First-principles data

the reaction Ru(chd)(CO)3* → Ru(cyclo[CH2CHCHCHCHCH])(CO)3* + H* on Ru(0001) precovered with 7.5 CO per nm² (1.59 nm² cell, chd: 1,3-cyclohexadiene) was studied in rev-vdW-DF2 (remark: this method puts whole depositions too far uphill), where its ΔE of reaction with adsorbates at infinite separation equals 0.19 eV.
(dimethylamino)trimethylsilane adsorbed on a-InGaZnO4 with a surface OH coverage of 6.9 per nm² (surface cell area 1.16 nm²) was studied in transition-state theory on optB88-vdW//r2SCAN+rVV10 (remark: not checked against measurements; one patch of a glass that a learned potential made; the slab has a lower form), where its Arrhenius activation energy of molecular desorption at 250 °C equals 1.07 eV, its 150 °C rate constant for desorption as the intact molecule, as log10(k/s⁻¹) equals 6.6, its 250 °C rate constant for desorption as the intact molecule, as log10(k/s⁻¹) equals 9.0, its 350 °C rate constant for desorption as the intact molecule, as log10(k/s⁻¹) equals 10.6 and its 450 °C rate constant for desorption as the intact molecule, as log10(k/s⁻¹) equals 11.8.
The band of the rock of NH2 bonded to Si (one mode per cell) at the reacting site after the step NH3(g) → NH2* + H* (at the two atoms of one dimer (bare Si and bare Si)) on pristine Si(001)(2×1) (2.4 nm² surface cell) was studied in r2SCAN+rVV10 (remark: the product may have lower forms), where its vibrational frequency in the harmonic approximation equals 812 cm-1 and its harmonic wavenumber after deuteration (H → D) equals 630 cm-1.
Within r2SCAN meta-GGA, interstitial Pt in alpha-quartz SiO2 [P3221] (μ_tot(q = -1) = 1 μB, μ_tot(q = -2) = 0 μB, q = -2 in a metastable atomic configuration) (remark: one charge is never the lowest (negative U); such barriers missed their lab check, and real ones can be far lower) is found to have a classical thermal barrier for electron capture from the 1D configuration-coordinate model, starting charge state -1 of 0.03 eV, a Marcus activation energy for electron capture by the defect in charge state -1 of 0.00 eV and a Marcus barrier for hole capture in charge state -2 of 2.28 eV.